r2SCAN on r2SCAN+rVV10 geometries gives a surface Si atom (bonded to Cl and 2 Si, and to C of the adsorbate; 1.9 Å below the adsorbate-free surface's top heavy atom; one of 2 alike) beside reacted CH2 (inserted into a surface Si-Si bond) on chlorine-passivated Si(100)-2×1 surface with a single Cl on every dimer atom (coverage 0.85 per nm²) (remark: other products may be lower) a Bader charge on Si in the ground state of 1.44 e and a final-state Bader charge of Si, including the core-hole charge of 0.26 e.

r2SCAN on r2SCAN+rVV10 geometries gives a Si atom (bonded to H and 3 C) of intact adsorbed SiHMe3 on clean p(2×2)-reconstructed Si0.5Ge0.5(100) surface with asymmetric dimers (coverage 0.82 per nm²) (remark: one random arrangement of the alloy) a Bader charge on Si in the ground state of 2.72 e.